Calculated properties

Compound	Space group	Method	Arithmetic mean of the Voigt and Reuss shear moduli [GPa]	Young's modulus E in the Hill approximation [GPa]	Second-order elastic constant C11 [GPa]	Second-order elastic constant C12 [GPa]	Second-order elastic constant C44 [GPa]
SrCaAuBi	F-43m	LDA	22.33	58.16	93.89	26.51	16.86